{"formula": "LaYO3", "sg": "Imma", "xc": "PET-MAD-S 1.6 (machine-learned potential)", "ΔE relative to Pnma [meV/atom]": 30.87}
{"formula": "Ni2In-type CaH2", "sg": "P63/mmc", "case": "started as P63/mmc", "xc": "SCAN+rVV10", "ΔE relative to Pnma [meV/atom]": 57.58}